Pt (Fm-3m), in shear on (110) along [1-10], other stresses relaxed; r2SCAN (remark: a lower, probably false magnetic state was set aside; past the first instability in r2SCAN); distance between the Pt-Pt neighbours that the load stretches most (at 7% shear strain) 2.845 Å; distance between the Pt-Pt neighbours that the load stretches most (at 10.5% shear strain) 2.880 Å; distance between the Pt-Pt neighbours that the load stretches most (at 14% shear strain) 2.918 Å; distance between the Pt-Pt neighbours that the load stretches most (at 17.5% shear strain) 2.956 Å; distance between the Pt-Pt neighbours that the load stretches most (at 19.2% shear strain) 2.975 Å; distance between the Pt-Pt neighbours that the load stretches most (at 20.1% shear strain) 2.985 Å